Simulation summary

amorphous InGaZnO4 of low density (5.53 g/cm³), O atom (of a hydroxyl; neighbours Zn at 2.01 Å (which has 4 O), Ga at 2.09 Å (5 O), In at 2.25 Å (6 O); H at 0.990 Å; 0.99 Å from the defect) at interstitial H (charge -1; as a hydroxyl; nearest metals Zn at 2.4 Å, Ga at 2.4 Å, Ga at 2.5 Å, Ga at 2.6 Å and In at 2.7 Å) by LAK on r²SCAN geometries (remark: such values missed their lab check; a learned potential made the glass; metals trap two of the electrons, and in HSE06 such forms are almost never as stable as charge +1; includes a lasting rearrangement of the glass) -> quadrupole coupling C_Q of ¹⁷O -4.32 MHz, field-gradient asymmetry η 0.27